{"compound": "monoclinic Sb2AsSe2", "space_group": "C2/m", "method": "r2SCAN+D4", "lattice thermal conductivity in its best direction at 300 K by the Boltzmann equation in r2SCAN [W/(m K)]": 3.51}
{"compound": "In6S7", "space_group": "P21/m", "system": "(10-2) surface", "method": "DFT (r2SCAN)", "surface energy [J/m2]": 0.28}